[RPBE ΔSCF on r2SCAN+rVV10 geometries] bare Mo(110), Sn atom (bonded to 4 Mo of the surface) of reacted SnCl4 (split into Sn (on Mo) and 4 × Cl (on Mo)), coverage 0.89 per nm² (remark: its lab check passed, but had no case like this; its calibration, in a metal, may not carry over; other products may be lower): binding energy Eb of the tin 3d5/2 level with respect to the Fermi energy after calibration to one experimental line = 484.16 eV
[PBEsol ΔSCF on r2SCAN+rVV10 geometries] α-cristobalite SiO2(101) surface with 4.9 single silanol groups per nm², Sn atom (in C6H18N3Sn; bonded to 3 N, and to O of the surface) of the adsorbed product of the step O-H* + Sn(NMe2)4 → O-Sn(NMe2)3* + HNMe2, surface coverage 0.61 nm⁻² (remark: its lab check passed, but had no case like this; its calibration, in a metal, may not carry over; the product may have lower forms): Sn 3d5/2 binding energy (referenced to the vacuum level of the adsorbate-free surface, calibrated to one measured line) = 492.62 eV
[PBEsol ΔSCF on r2SCAN+rVV10 geometries] hydroxylated rutile SnO2(110), with 4.7 terminal OH and 4.7 bridging OH per nm², surface Sn atom (bonded to 6 O; 2.0 Å below the surface's top heavy atom; one of 12 alike) (remark: its lab check passed, but had no case like this; its calibration, in a metal, may not carry over): Sn 3d5/2 XPS binding energy on the vacuum scale with single-line experimental calibration = 491.86 eV
[r2SCAN ΔSCF on r2SCAN+rVV10 geometries] clean NiSi(010) surface (indexed in Pnma with b as the shortest axis), Sn atom (bonded to 4 Cl, and to Si of the surface) of intact adsorbed SnCl4, surface coverage 0.89 nm⁻² (remark: its lab check passed, but had no case like this; the thin slab distorts; the surface is metastable, as it has a lower form; partly dissociated, with a bond stretched by over 18%; its calibration, in a metal, may not carry over; at best metastable, as a reacted form is lower): binding energy Eb of the tin 3d5/2 level with respect to the Fermi energy after calibration to one experimental line = 486.53 eV